First-principles data

formula & symmetry & system & method & remark & result \\
\hline
La2ScTe2S2 & I4/mmm & (100) surface, 4.8 Å film & hybrid DFT (HSE06) & - & density of states within about 0.2 eV of the Fermi level 0.475 states/eV per atom \\
Nb3Ru & - & thin (010)-oriented layer, about 9 Å thick ({110} on the underlying cubic axes), with Ta for the outermost Nb & DFT (LDA) & - & density of states within about 0.2 eV of the Fermi level 0.800 states/eV per atom \\
TaNb6Mo2 & C2/m & (001)-oriented surface, 9.2 Å film & MS1 & - & density of states within about 0.2 eV of the Fermi level 1.039 states/eV per atom \\
CaCoPdGe2 & I-4m2 & (100)-oriented surface, 4.1 Å film & DFT (r2SCAN) & - & density of states within about 0.2 eV of the Fermi level 0.710 states/eV per atom; spin polarisation near the Fermi level -15.43 %; largest spin moment on one atom 1.537 μB \\
BaPd2P4 & I4/mmm & - & DFT (r2SCAN) & - & density of states within about 0.2 eV of the Fermi level 0.270 states/eV per atom \\
Ag4Cu3 & C2/m & (001)-oriented surface, 22.6 Å film & hybrid DFT (HSE06) & - & density of states within about 0.2 eV of the Fermi level 0.232 states/eV per atom \\
Zr3ZnN & Cmcm & (110)-oriented surface, 6.4 Å film & DFT-PBEsol & - & density of states within about 0.2 eV of the Fermi level 1.199 states/eV per atom \\
YScPd2 & - & thin (110)-oriented layer, about 7 Å thick, with Cu for the outermost Pd & MS-B86bl & - & density of states within about 0.2 eV of the Fermi level 0.901 states/eV per atom \\
Ti3Sb & Pm-3m & (311)-oriented surface, 12.4 Å film & DFT-PBEsol & - & density of states within about 0.2 eV of the Fermi level 1.289 states/eV per atom \\
Ti2RuCoSi2 & Pmn21 & (100) surface, 7.6 Å film & hybrid DFT (HSE06) & - & density of states within about 0.2 eV of the Fermi level 0.446 states/eV per atom \\
Hf2MnIn & P4/mmm & (110)-oriented surface, 8.9 Å film & v2-sregTM & - & density of states within about 0.2 eV of the Fermi level 0.682 states/eV per atom \\
Mg6Pt5Ag & P2/m & (001)-oriented surface, 6.8 Å film & DFT (r2SCAN) & doubtful & density of states within about 0.2 eV of the Fermi level 0.294 states/eV per atom \\
Nb5Cu & P4/mmm & (110) surface, 4.7 Å film & hybrid DFT (HSE06) & - & density of states within about 0.2 eV of the Fermi level 0.949 states/eV per atom \\
Sr2In3Bi2 & C2/m & - & hybrid DFT (HSE06) & - & density of states within about 0.2 eV of the Fermi level 0.389 states/eV per atom \\
PtCu & I41/amd & - & DFT (r2SCAN) & - & density of states within about 0.2 eV of the Fermi level 0.768 states/eV per atom; mean Fermi velocity 2.806 10⁵ m/s \\
Sc4InC2S & P-6m2 & - & HISS & - & density of states within about 0.2 eV of the Fermi level 0.079 states/eV per atom \\